Calculated properties

Within r2SCAN, hexagonal RaZn(CO3)F2 (P6_3/m) is found to have an electron density of states mass of 0.49 m_e, an effective density of conduction states at 300 K of 8.7e+18 per cm³, a distance to the next conduction band of 0.59 eV, a hole mass of 36 m_e, a hole density of states mass of 31 m_e and an effective density of valence states at 300 K of 4.4e+21 per cm³.
Within r2SCAN, rhombohedral Na2TlInF6 (R3) is found to have an electron density of states mass of 0.82 m_e, an effective density of conduction states at 300 K of 1.9e+19 per cm³, a distance to the next conduction band of 2.70 eV, a hole mass of 4.1 m_e, a hole density of states mass of 15 m_e and an effective density of valence states at 300 K of 1.4e+21 per cm³.
Within r²SCAN+rVV10, monoclinic S (C2) is found to have an electron density of states mass of 2.9 m_e, an effective density of conduction states at 300 K of 1.2e+20 per cm³, a distance to the next conduction band of 0.00 eV, a hole mass of 1.7 m_e, a hole density of states mass of 3.6 m_e and an effective density of valence states at 300 K of 1.7e+20 per cm³.
Within r²SCAN+U, triclinic Li2GaVO4 (P-1) is found to have an electron density of states mass of 3.7 m_e, an effective density of conduction states at 300 K of 1.8e+20 per cm³, a distance to the next conduction band of its spin of 0.10 eV, a hole mass of 12 m_e, a hole density of states mass of 14 m_e and an effective density of valence states at 300 K of 1.4e+21 per cm³.